Computed values

Compound; Symmetry; Case; Theory; Remark; Result
elementary step CHC(O)O* + * → CO2* + CH* on Ir(111); -; -; r2SCAN+rVV10//rev-vdW-DF2; not checked against measurements; reaction energy (each species adsorbed separately) -0.68 eV
SiO2 on Si0.75Ge0.25(001) strained to Si; -; Si dangling bond (backed by two Si and one Ge, a model of the Pb1 centre) near the interface, 1.0 Å into the Si0.75Ge0.25 from interface 1, total charge 0, reaction: Si-H + H2O → Si-OH + H2; RPBE; "one path at one site in one model; not checked against measurements"; forward barrier 1.98 eV
bare Mo(110) surface; -; "reaction Mo(PhEt)2 → C16H19Mo* + H* (by C-H scission; Mo(PhEt)2 = bis(ethylbenzene)molybdenum) at a full inhibitor layer of pyridine (bound by pyridine → C5H4N* + ½ H2; 4.6 per nm²), 1.54 nm² periodic slab model"; r2SCAN+rVV10; "not checked against measurements; a structure isn't fully relaxed"; "transition-state energy (relative to the separated reactants) 1.24 eV; shift of the transition-state energy by the inhibitor (inhibited less uninhibited surface, each at its best site) 4.77 eV; reaction energy (from the separated reactants to the adsorbed products) 0.60 eV"
single potassium adatom on suspended monolayer HfS2 (1T polytype) without defects; -; -; HSE06+rVV10 on r2SCAN+rVV10 geometries; "not checked against measurements; may not be converged"; barrier to pass through the sheet from where it lands 7.08 eV
RuSi; Pm-3m, No. 221; fluorine interstitial, 1 bar F2 atmosphere, in the absence of compound formation; DFT-r2SCAN; not checked against measurements; "log10 of the solubility in F atoms per host atom (100 °C) -35.8; log10 of the solubility in F atoms per host atom (400 °C) -21.6; log10 of the solubility in F atoms per host atom (800 °C) -15.0"
silicon nitride wet-etch step in which aqueous HF with H3PO4 breaks the Si-N bond of the model cluster Si(NH2)3-NHSiH3; -; explicit solvation by 3 extra waters, 1 molar etchant in preassociated form, associative channel; LC-ωPBE-D3(BJ)/SMD//B3LYP-D4; "this method missed its lab check; the vibrations don't confirm a saddle"; Gibbs energy of the first transition state relative to the separated reactants (Si-F forms, 25 °C) 2.2 kJ/mol
the gas-phase dissociative ionization e⁻ + RuCpMe(CO) → RuMe(CO)⁺ + Cp + 2 e⁻; -; -; ωB97M-V//ωB97X-D3(BJ); not checked against measurements; thermochemical threshold energy at 0 K 11.17 eV
H_i in low-density a-InGaZnO4 (ρ = 5.53 g/cm³); -; charge 0, H coordinated by 2 Zn (1.78 Å, 1.80 Å), nearest-neighbour O of H at 2.46 Å; DFT-r2SCAN; a learned potential made the glass; Bader charge of H -0.21 e
MoO(NH2)Cl2(ad) → MoO(HCl)(NH)Cl(ad) step on the Mo/N termination of β-Mo2N(001); -; -; rev-vdW-DF2; this method missed its lab check; activation barrier from the adsorbed reactant 2.80 eV
beta-SiC; -; zinc dopant on a carbon site, q = +4, Zn displaced from the lattice site on relaxation, similar to a vacancy–interstitial complex; PBEsol (partly with r2SCAN force constants) + T-matrix; "not checked against measurements; the defect's scattering is probably a little low; a weak resonance can come from the cell's size; from a small supercell, whose images affect the defect strongly"; resonant phonon-scattering frequency 3.1 THz
SiH3(NEt2) adsorbed on bare α-Al2O3(0001); -; 0.73 intact molecules per nm²; ωB97M-V//r2SCAN+rVV10; "not checked against measurements; partly dissociated, with a bond stretched by over 18%; at best metastable, as a reacted form is lower in r2SCAN+rVV10"; adsorption energy (negative if bound) -2.41 eV
amorphous oxide with a metal composition of In:Ga:Zn = 4:2:3; -; "O atom (bonded to 1 In, 1 Ga and 2 Zn; 2.61 Å from the defect) at an O vacancy holding one H (charge +1; as H on metal; the missing O was bonded to 2 In and 2 Ga; nearest metals Ga at 1.8 Å, Ga at 2.1 Å, In at 2.5 Å, In at 2.5 Å and Zn at 3.2 Å)"; HSE06 on r2SCAN geometries; "such values missed their lab check; a learned potential made the glass"; quadrupole coupling C_Q of ¹⁷O 4.19 MHz
fluorinated beta-Ga2O3(010), 11.6 F/nm²; -; reaction Ga* + 3 F* + 2 H2(g) → Ga vacancy + GaH2F(g) + 2 HF(g) at a top Ga atom (originally bonded to 3 F and 2 O), in-plane supercell area: 1.37 nm2; ωB97M-V//r2SCAN+rVV10; "r2SCAN+rVV10 missed its lab check on which materials etch; the surface is metastable, as it has a lower form"; overall reaction energy per atom removed 5.75 eV
clean (100) surface of TiN; -; "reaction iPrOH → C3H7O* + H* (by C-H scission, with the H going to the surface's N; iPrOH = isopropanol), 1.16 nm² periodic slab model"; optB88-vdW//r2SCAN+rVV10; "r2SCAN+rVV10 missed its lab check on barriers; its electronic state is in doubt"; "activation barrier (from the adsorbed state) 1.34 eV; transition-state energy (relative to the separated reactants) 0.42 eV"
Ti2N; P42/mnm, No. 136; Mo impurity, rich limits from the elemental reference phases or the onset of spontaneous vacancy formation, neglecting secondary compound phases; optB86b-vdW on r2SCAN geometries; "not checked against measurements; a lower, disordered structure isn't counted; this route is in doubt"; "equilibrium activation energy of diffusion as an interstitial, from its most stable site (Ti-rich) 4.76 eV; equilibrium activation energy of diffusion as an interstitial, from its most stable site (N-rich) 6.94 eV"
Heusler SnTiNi2; -; relaxed using the r2SCAN functional; LAK + Boltzmann transport with a constant mean free path; "not checked against measurements; the lattice has imaginary phonons at 295 K in one or more functionals"; "transverse orbital magnetoresistance Δρ/ρ (averaged over three axes, with field times mean free path at 100 T nm) 0.57 %; transverse orbital magnetoresistance Δρ/ρ (averaged over three axes, with field times mean free path at 1000 T nm) 36 %; longitudinal orbital magnetoresistance Δρ/ρ (averaged over three axes, with field times mean free path at 100 T nm) 0.16 %; longitudinal orbital magnetoresistance Δρ/ρ (averaged over three axes, with field times mean free path at 1000 T nm) 2.6 %"